Fe$_{8}$Si(100) surface in I4/mmm (10.9 Å slab) was studied in DFT-PBEsol (remark: doubtful), where its magnetization M equals 1.0 Bohr magnetons per atom.

Ca$_{2}$IrPt$_{3}$Al$_{4}$ in P-4m2 was studied in DFT-PBEsol, where its D(E) averaged from about 0.4 eV below to about 0.4 eV above E$_{F}$ equals 0.420 states/eV per atom.